Compound, Space group, Case, Functional, Remark, DOS within ~0.4 eV of E_F [states/eV per atom], Spin polarization near E_F [%], net spin magnetic moment per cell [μ_B], Maximum local spin moment [μ_B]
NbMnAu2, P4/mmm, "neutral Nb interstitial, 32-atom cell", PBEsol, doubtful, 0.761, -2.95, 3.729, 3.686